compound  space group  functional  spontaneous polarization Ps [μC cm⁻²]
SrCa₃Hf₄O₁₂  R3  r2SCAN, at 0 K, by one route  36.9
Ca₂W₃O₈  Cm  r2SCAN+U, at 0 K, by one route  48.8
Sr₃Sc₄O₉  R3  r2SCAN, at 0 K, by one route  6.8
Mg₅Mo₆O₁₅  I4̄m2  r2SCAN, at 0 K, by one route  0